{"compound": "InGaZnO4 quenched into the amorphous state at 270 K ps⁻¹", "system": "O atom (bonded to 1 In, 1 Ga and 1 Zn at 1.86 to 2.04 Å), undefected host, quenched structure no. 5", "method": "HSE06 on r²SCAN geometries", "remark": "such values missed their lab check; a learned potential made the glass", "quadrupole coupling C_Q of ¹⁷O [MHz]": 4.73}